PBEsol on HSE06 geometries gives a C dangling bond (backed by three C, a C on a Si site of the top layer) with added OH (charge 0; 0.2 Å into the amorphous SiO2 from the interface at the Si face (0001) of 4H-SiC; nearest its centre are O at 0.5 Å, H at 0.9 Å and C at 1.1 Å) in a stack of 4H-SiC/SiO2 heterostructure formed on the polar faces (model no. 4) (remark: atoms' shifts narrowly missed their lab check; one small model of the interface) an initial-state C 1s XPS shift produced by the defect at a single atomic site 1.1 Å from its center of 1.49 eV, an initial-state C 1s XPS shift produced by the defect at a single atomic site 2.1 Å from its center of -0.05 eV, an initial-state C 1s XPS shift produced by the defect at a single atomic site 2.2 Å from its center of -0.05 eV, an initial-state C 1s XPS shift produced by the defect at a single atomic site 2.3 Å from its center of -0.07 eV, an initial-state O 1s XPS shift produced by the defect at a single atomic site 2.8 Å from its center of 0.20 eV and an initial-state Si 2p XPS shift produced by the defect at a single atomic site 2.9 Å from its center of 0.09 eV.